crystal; symmetry; system; functional; nearest-neighbor distance averaged over all atoms [Å]; slab thickness d between the centres of the outermost atoms [Å]; minimum atomic pair distance r_min [Å]
tetragonal Cd2HgSSe2; I-4m2; (100) surface plane, slab thickness = 4.3 Å; HSE06; 2.525; 3.624; 2.455